Calculated properties

crystal & space group & theory & plasma frequency ω$_{p}$ [eV] & rms electron group velocity at E$_{F}$ [×10⁵ m/s] & electrical resistivity times electron MFP [×10⁻¹⁶ Ω m²] & lowest Drude plasma frequency [eV] & largest principal plasma frequency [eV] & ρ × λ (best axis) [×10⁻¹⁶ Ω m²] \\
\hline
Al$_{4}$CuCa & Cmcm & r2SCAN meta-GGA & 4.68 & 7.65 & 18.6 & 3.60 & 5.61 & 13.7 \\
AlZn$_{2}$Mg$_{4}$ & R-3m & r2SCAN meta-GGA & 6.65 & 9.71 & 11.3 & 6.28 & 6.83 & 10.7 \\
In$_{3}$Au$_{3}$Y$_{2}$Ca & Amm2 & r2SCAN meta-GGA & 3.76 & 5.15 & 19.6 & 2.69 & 5.21 & 10.5 \\
SnPt$_{6}$Ba$_{2}$Sb & C2/m & r2SCAN meta-GGA & 3.13 & 5.00 & 27.1 & 2.33 & 3.51 & 22.3 \\
Mn4NiAuN2 & P-6m2 & r2SCAN meta-GGA & 3.03 & 3.48 & 20.7 & 1.88 & 3.46 & 16.4 \\
Ga$_{2}$Rh$_{3}$Ba & P6/mmm & r2SCAN meta-GGA & 5.16 & 6.97 & 13.9 & 3.40 & 7.54 & 7.10 \\
AuSr$_{6}$N & C2/m & r²SCAN+rVV10 & 2.16 & 3.31 & 37.0 & 1.82 & 2.56 & 27.2 \\
AlPd$_{6}$Sr$_{2}$P & R-3m & r2SCAN meta-GGA & 0.77 & 3.09 & 331 & 0.64 & 0.83 & 287 \\
Rh$_{5}$TaMg$_{4}$ & P4/mmm & r2SCAN meta-GGA & 3.88 & 4.94 & 17.4 & 3.33 & 4.12 & 15.5 \\
Ni3VSe2S2 & Cmm2 & r2SCAN meta-GGA & 1.36 & 2.09 & 61.2 & 1.29 & 1.43 & 57.0 \\
SrMnPdAs2 & I-4m2 & r2SCAN meta-GGA & 2.79 & 4.01 & 27.1 & 1.58 & 3.23 & 20.6 \\
Ca5Ag4Sn & P4/mmm & r2SCAN meta-GGA & 5.32 & 6.64 & 12.8 & 3.63 & 5.99 & 10.1 \\